Crystal & Symmetry & System & Method & Remark & Result \\
\hline
ferroelectric LiNbO3 & R3c & Se on O's site, with the pure elements as reservoirs & r²SCAN with HSE06 band edges & not checked against measurements & defect formation energy with E_F halfway between the VBM and CBM 4.86 eV; favoured charge state with the Fermi energy at the middle of the band gap 2 e \\
MgF2(110) slab & - & ligand transfer F* + Al(CH3)3 → CH3* + AlF(CH3)2, which hands CH3 to a top Mg atom (originally bonded to 5 F; already with 1 CH3 in place of as many F), 1.58 nm^2 surface supercell & rev-vdW-DF2//r²SCAN+rVV10 & not checked against measurements & adsorption energy E_ads prior to reaction, with negative values for exothermic adsorption -1.12 eV \\
Si2N2O & Cmc21 & F on O's site next to F on O's site, charge -1, spin 1/2, about Cs symmetry, nucleus: Si with 3 N at 1.74 to 1.77 Å, 2.94 Å from the atom with the most spin, mean of 2 alike & PBEsol on HSE06 geometries & this charge is never the stable one & N↑ − N↓ in the atom's Voronoi cell 0.030 electrons \\
a Si dangling bond (backed by two Si and one O) near the interface of HfO2 on Si(001) & - & 0.4 Å into the Si from interface 1, the upper (001) face of Si against HfO2, total charge 0, reaction: Si• + HCl → Si-Cl + H & RPBE & one path at one site in one model; the released atom ends up bonded, not free; the path dips below its end; the products have a lower arrangement; not checked against measurements & final-state energy relative to the isolated neutral dangling bond and gas-phase HCl 0.97 eV \\
hafnon (HfSiO4) & - & phosphorus–aluminum defect pair (PSi–AlSi), charge -1, spin 1/2, about C1 symmetry, nucleus: P with 4 O at 1.60 to 1.69 Å, part of the defect and with the most spin & r²SCAN on HSE06 geometries & this charge is never the stable one & N↑ − N↓ in the atom's Voronoi cell 0.478 electrons \\
Re lattice diffusion in bcc W & - & - & r²SCAN & this method missed its lab check & Q (formation + migration) 5.31 eV \\
reaction Rh(acac)3* → Rh(CH3C(O)CHC(CH2)O)(acac)2* + H* on Rh(211) precovered with 5.6 CO per nm² & - & 1.78 nm² cell, acac: acetylacetonate & optB88-vdW//rev-vdW-DF2 & the same calculation in rev-vdW-DF2 missed its lab check on clean surfaces' barriers & E_TS − E_IS, with the adsorbed reactant as initial state 0.61 eV; change in apparent activation energy relative to the clean surface, both measured from the gas phase 0.34 eV \\
the reaction MoBr4(g) + Si3H8(g) → MoSi2(s) + SiBr4(g) + 4 H2(g) & - & - & ωB97M(2) with measured sublimation enthalpies and rev-vdW-DF2's formation energy of the solid & the same calculation in ωB97M-V missed its lab check & ΔH_rxn(298 K) -4.98 eV \\
gaseous PbI4 & - & name: lead tetraiodide & binary-encounter-Bethe (BEB) theory on G0W0 levels//ωB97X-D3(BJ) & not checked against measurements; too low, as an outer core shell is left out & total electron ionization cross section at 10 eV 0.00520 Å²; total electron ionization cross section at 12 eV 3.04 Å²; total electron ionization cross section at 15 eV 8.58 Å²; total electron ionization cross section at 20 eV 15.3 Å²; total electron ionization cross section at 30 eV 22.7 Å²; total electron ionization cross section at 50 eV 26.2 Å² \\
gaseous InCl(PH3) & - & name: chloro(phosphine)indium & binary-encounter-Bethe (BEB) theory on Hartree-Fock orbitals with an ωB97M-V threshold & this method missed its lab check & peak value of the total electron ionisation cross-section Q_ion 12.5 Å² \\
Hf(N(CH3)2)3Cp adsorbed on Hf/N-terminated HfN(100) & - & - & r²SCAN+rVV10//rev-vdW-DF2 & the same calculation in rev-vdW-DF2 missed its lab check; some starts fell apart, so it may be short-lived & formation energy relative to gas-phase Hf(N(CH3)2)3Cp -2.99 eV; energy of formation from Hf(s), CH4(g), NH3(g) and H2(g) 7.38 eV \\
β-Ga2O3 & C2/m & silicon–carbon defect pair (SiGa–CO), charge 0, spin 1/2, on the Ga site with 4 O at a mean 1.84 Å and the O site with 3 Ga at a mean 1.87 Å, about C1 symmetry, nucleus: C with 1 Si at 1.77 Å and 2 Ga at 1.89 to 1.94 Å, part of the defect and with the most spin & HSE06 & - & isotropic HFCC for ¹³C 76.3 MHz; ¹³C anisotropic hyperfine parameter b (A∥ = a + 2b) 69.5 MHz; N↑ − N↓ in the atom's Voronoi cell 0.798 electrons; local s-channel spin population (PAW-sphere projection) 0.024 electrons; atomic p spin population ρ_p (PAW sphere) 0.391 electrons \\
C-type Y2O3 & - & titanium-for-yttrium substitution (TiY), charge +2, spin 1/2, on the Y site with 6 O at a mean 2.28 Å, about C1 symmetry, nucleus: O with 1 Ti at 1.96 Å and 3 Y at 2.39 to 2.53 Å, 2.94 Å from the atom with the most spin & HSE06 & - & smallest-magnitude principal value of the ¹⁷O hyperfine tensor 1.79 MHz; ¹⁷O principal hyperfine coupling constant (middle by magnitude) 1.80 MHz; oxygen-17 hyperfine interaction tensor eigenvalue farthest from zero -17.6 MHz; core contribution to the ¹⁷O Fermi contact term 5.48 MHz \\
orthorhombic Pca2_1 ZrO2 with Y and Gd on 3.12% and 3.12% of the cation sites and compensating V_O on 1.56% of the O sites & - & fully relaxed, one Zr30YGdO63 special quasirandom structure (SQS), single-domain, x_1 along the long axis and x_3 along P, with P referenced to fluorite & r²SCAN & not checked against measurements & elastic constant C11 336 GPa; elastic constant C22 370 GPa; elastic constant C33 368 GPa; elastic constant C23 123 GPa; elastic constant C13 103 GPa; elastic constant C12 133 GPa \\
a-InGaZnO (In:Ga:Zn = 1:3:2) & - & O atom (bonded to 1 In, 1 Ga and 1 Zn; 3.11 Å from the defect) at an O vacancy (charge 0; the missing O was bonded to 1 In, 1 Ga and 2 Zn; nearest metals In at 1.5 Å, Zn at 1.8 Å, Ga at 2.0 Å, Zn at 2.5 Å and Ga at 3.6 Å) & LAK on r²SCAN geometries & such values missed their lab check; a learned potential made the glass; the sign means little, as η is near 1 & ¹⁷O quadrupolar coupling constant C_Q -3.99 MHz \\
(101)-oriented alpha-cristobalite SiO2 with 4.9 Q3 Si-OH surface sites per nm² & - & band of the Si-O stretch of OH bonded to Hf and Si (mixed with the Hf-O stretch of O bonded to Hf and La; one mode per cell) at the reacting site after the step La-O-H* + HfCl4 → La-O-HfCl3* + HCl (earlier: LaCp3 binds at O-H and loses Cp as CpH, then H2O replaces the grafted group's Cp with OH, releasing CpH (twice)), supercell cross-section 1.6 nm² & rev-vdW-DF2 & the product may have lower forms & average length of the bonds undergoing the stretching vibration 1.689 Å \\